Simulation summary

Q: What does r2SCAN meta-GGA give for La2IrAgZn [P21/m]?
A: The E_f is -0.52 eV atom⁻¹.

Q: What does r2SCAN+rVV10 give for Tl2ErBiS4 [P2/m]?
A: The E_f is -1.12 eV atom⁻¹.

Q: What does r2SCAN meta-GGA give for tetragonal YPt2GaGe [#129]?
A: The E_f is -1.01 eV atom⁻¹.

Q: What does r2SCAN+rVV10 give for monoclinic C5H5CuIN3O [#15]?
A: The E_f is -0.18 eV atom⁻¹.

Q: What does r2SCAN meta-GGA give for cubic K2LiCuF6 [#225]?
A: The E_f is -2.63 eV atom⁻¹.

Q: What does r2SCAN+rVV10 give for monoclinic Ba2N2Te [#15]?
A: The E_f is -1.22 eV atom⁻¹.

Task: estimate the r2SCAN+rVV10 result for monoclinic AgCd5Cl12 [#12].
Answer: E_f -1.27 eV atom⁻¹

Task: estimate the r2SCAN meta-GGA result for D03 YMg3.
Answer: E_f -0.10 eV atom⁻¹

Task: estimate the r2SCAN meta-GGA result for tetragonal NbNi6Zn [#123].
Answer: E_f -0.23 eV atom⁻¹

Task: estimate the r2SCAN meta-GGA result for BaRh2Cu3 [Cmcm].
Answer: E_f -0.06 eV atom⁻¹

Q: What does r2SCAN+rVV10 give for CaZn2(BO3)2 [P-3]?
A: The E_f is -2.38 eV atom⁻¹.

Task: estimate the r2SCAN meta-GGA result for rhombohedral Sc3RhPt3 [#148].
Answer: E_f -1.19 eV atom⁻¹

Task: estimate the r2SCAN+rVV10 result for NaCeTe2 [R-3m].
Answer: E_f -1.57 eV atom⁻¹

Task: estimate the r2SCAN meta-GGA result for monoclinic Ca8PdAu2 [#12].
Answer: E_f -0.47 eV atom⁻¹

Q: What does r2SCAN meta-GGA give for La2RuAgGa [P21/m]?
A: The E_f is -0.40 eV atom⁻¹.

Q: What does r2SCAN meta-GGA give for GdAgSn [P63mc]?
A: The E_f is -0.64 eV atom⁻¹.

Q: What does r2SCAN meta-GGA give for tetragonal Zr2Ni2InSb [#122]?
A: The E_f is -0.72 eV atom⁻¹.

Q: What does r2SCAN meta-GGA give for RbNpN2 [C2/m]?
A: The E_f is -1.08 eV atom⁻¹.

Task: estimate the r2SCAN meta-GGA result for tetragonal PrCo2As2 [#139].
Answer: E_f -0.73 eV atom⁻¹

Q: What does r2SCAN meta-GGA give for Hf3FeNi12 [P4/mmm]?
A: The E_f is -0.37 eV atom⁻¹.

Q: What does r2SCAN+rVV10 give for monoclinic CsGa3I8 [#12]?
A: The E_f is -0.71 eV atom⁻¹.

Q: What does r2SCAN+rVV10 give for tetragonal Cs2CuCdBr6 [#139]?
A: The E_f is -1.28 eV atom⁻¹.

Q: What does r2SCAN+rVV10 give for monoclinic CsRbCu2ZrSe4 [#3]?
A: The E_f is -1.15 eV atom⁻¹.

Q: What does r2SCAN meta-GGA give for cubic Yb3GaC [#221]?
A: The E_f is -0.29 eV atom⁻¹.

Task: estimate the r2SCAN+rVV10 result for orthorhombic ZrSnF6 [#67].
Answer: E_f -3.47 eV atom⁻¹

Q: What does r2SCAN meta-GGA give for FeCuSb [C2/m]?
A: The E_f is 0.11 eV atom⁻¹.

Q: What does r2SCAN+rVV10 give for orthorhombic ordered Sn2SbTe0.5Se0.5 [#42]?
A: The E_f is -0.16 eV atom⁻¹.

Task: estimate the r2SCAN meta-GGA result for orthorhombic V12RhAl3 [#47].
Answer: E_f -0.23 eV atom⁻¹

Task: estimate the r2SCAN meta-GGA result for orthorhombic La6GaSi2 [#71].
Answer: E_f -0.55 eV atom⁻¹

Task: estimate the r2SCAN meta-GGA result for orthorhombic ZrNiSi3 [#65].
Answer: E_f -0.63 eV atom⁻¹

Q: What does r2SCAN+rVV10 give for monoclinic C9H21Bi [#7]?
A: The E_f is -0.11 eV atom⁻¹.

Task: estimate the r2SCAN meta-GGA result for rhombohedral DyNi12B6 [#166].
Answer: E_f -0.40 eV atom⁻¹